Simulation summary

Crystal & Symmetry & Case & Method & Calculated direct gap E$_g$,dir [eV] \\
\hline
Ga$_2$AlP$_3$ & Cc, monoclinic & - & DFT (PBEsol) & 1.860 \\
Zn$_2$Ge$_3$Sn$_3$O$_8$ & P4mm, tetragonal & lattice parameters set to Zn$_2$Cd$_3$Sn$_3$O$_8$ values & rev-vdW-DF2 & 1.277 \\